crystal; space group; method; result
NbNi₈Pt₃; P3m1; r²SCAN + spin-orbit coupling; "orbital contribution to the Nb magnetic moment with spins oriented along the c axis -0.009 Bohr magnetons; orbital moment per Nb atom (M ∥ a) -0.009 Bohr magnetons"
CrFe₁₁La; Imm2; r²SCAN + spin-orbit coupling; "orbital contribution to the La magnetic moment with spins oriented along the c axis -0.013 Bohr magnetons; orbital contribution to the Cr magnetic moment with spins oriented along the c axis -0.021 Bohr magnetons; orbital moment μ_L of La for b-axis magnetisation -0.016 Bohr magnetons; orbital moment μ_L of Cr for b-axis magnetisation -0.024 Bohr magnetons"
F₆HgNa₂Ni; P2₁/c; r²SCAN+U; "Hg quadrupolar coupling magnitude 109 MHz; Hg NQR frequency ν_NQR (highest line) 60.3 MHz"
C28H22Br4O4; P-1; r²SCAN+rVV10 shifted to the HSE06 gap; direct optical absorption coefficient α at λ = 589 nm 26 per μm